formula & symmetry & case & functional & result \\
\hline
ZnCu4Ge2 & P4/mmm & - & PBEsol & lowest optical phonon at the zone centre (negative if imaginary) 32.14 cm⁻¹ \\
Ba3Y & Cmmm & - & r²SCAN & lowest optical phonon at the zone centre (negative if imaginary) 23.66 cm⁻¹ \\
dehydroxylated pyrophyllite (Al2Si4O11) & - & (001) biaxial strain, ε∥ = +2.25%, ε⊥ = 0 & HSE06+D3(BJ) & lowest optical phonon at the zone centre (negative if imaginary) 93.26 cm⁻¹ \\
ordered MgS0.25Se0.5Te0.25 & P-4m2 & uniaxial strain ∥ [110]: +1.6% & PBEsol & lowest optical phonon at the zone centre (negative if imaginary) 47.91 cm⁻¹; mean electronic relative permittivity 4.929; long-wavelength refractive index (mean over directions) 2.220 \\
PdCu4La & F-43m & - & PBEsol & lowest optical phonon at the zone centre (negative if imaginary) 89.64 cm⁻¹; electron-phonon coupling constant λ 0.402; electrons' mean free path at 300 K 5.432 nm \\
CuPdSr2 & R3m & - & r²SCAN & lowest optical phonon at the zone centre (negative if imaginary) 72.85 cm⁻¹ \\
TaAlCa2O6 & Fm-3m & - & PBEsol & lowest optical phonon at the zone centre (negative if imaginary) -199.7 cm⁻¹; mean electronic relative permittivity 4.430; long-wavelength refractive index (mean over directions) 2.105; birefringence (extraordinary less ordinary index) 0.000 \\
ordered Cs1.5Li1.5P & R-3m & - & PBEsol & lowest optical phonon at the zone centre (negative if imaginary) 36.23 cm⁻¹; mean electronic relative permittivity 6.055; long-wavelength refractive index (mean over directions) 2.461 \\
SrMg2TeO6 & R-3 & at 5 GPa & PBEsol & lowest optical phonon at the zone centre (negative if imaginary) 104.7 cm⁻¹; mean electronic relative permittivity 3.455; long-wavelength refractive index (mean over directions) 1.859; birefringence (extraordinary less ordinary index) 0.055 \\
Ga5InP5Sb & P3m1 & under biaxial strain of +1.2% in the (0001) plane & SevenNet-0 (machine-learned potential) & lowest optical phonon at the zone centre (negative if imaginary) 30.71 cm⁻¹ \\
AuNiCo4 & P4/mmm & - & MACE-MPA-0 (machine-learned potential) & lowest optical phonon at the zone centre (negative if imaginary) 66.56 cm⁻¹ \\
InGeS3 & C2/m & under biaxial strain of -1% in the (001) plane & r2SCAN+D3(BJ) & lowest optical phonon at the zone centre (negative if imaginary) 33.02 cm⁻¹ \\
CuCeGe & P63/mmc & - & r²SCAN & lowest optical phonon at the zone centre (negative if imaginary) 61.22 cm⁻¹ \\
ordered CdS0.25Se0.5Te0.25 & P-4m2 & - & PET-MAD-S 1.6 (machine-learned potential) & lowest optical phonon at the zone centre (negative if imaginary) 36.60 cm⁻¹; mean lattice thermal conductivity at 300 K 4.510 W/(m K); lattice thermal conductivity across the c axis at 300 K 4.745 W/(m K); lattice thermal conductivity along the c axis at 300 K 4.040 W/(m K); mean lattice thermal conductivity at 300 K with a single isotope of each element 4.580 W/(m K) \\
Cr2NbC2 & R-3m & uniaxial strain ∥ [1-100]: +1.5% & r²SCAN & lowest optical phonon at the zone centre (negative if imaginary) 133.2 cm⁻¹ \\
AlLu & Pm-3m & uniaxial strain ∥ [001]: +0.8% & optB86b-vdW & lowest optical phonon at the zone centre (negative if imaginary) 233.3 cm⁻¹ \\
RhPtMo2 & I4/mmm & - & MACE-MPA-0 (machine-learned potential) & lowest optical phonon at the zone centre (negative if imaginary) 108.5 cm⁻¹ \\
Co3N & P6322 & +1.5% uniaxial strain along [0001] & PBEsol & lowest optical phonon at the zone centre (negative if imaginary) 141.6 cm⁻¹ \\
SnSi6C7 & R3m & - & PET-OMAD-S (machine-learned potential) & lowest optical phonon at the zone centre (negative if imaginary) 78.72 cm⁻¹; mean lattice thermal conductivity at 300 K 146.8 W/(m K); lattice thermal conductivity across the c axis at 300 K 191.1 W/(m K); lattice thermal conductivity along the c axis at 300 K 58.19 W/(m K); mean lattice thermal conductivity at 300 K with a single isotope of each element 181.4 W/(m K) \\
CuNi4Sc & F-43m & 6 GPa & HISS & lowest optical phonon at the zone centre (negative if imaginary) 124.5 cm⁻¹ \\
Na2CuAsS4 & I-42m & - & r²SCAN & lowest optical phonon at the zone centre (negative if imaginary) 74.92 cm⁻¹ \\
MoSi5Ge6 & P3m1 & - & r²SCAN & lowest optical phonon at the zone centre (negative if imaginary) 30.64 cm⁻¹ \\
Zn5Hf & Cmmm & - & PBEsol & lowest optical phonon at the zone centre (negative if imaginary) 91.80 cm⁻¹ \\
In2GeTe & I-42d & -1.6% biaxial strain in the (001) plane & PET-MAD-S 1.6 (machine-learned potential) & lowest optical phonon at the zone centre (negative if imaginary) 37.71 cm⁻¹ \\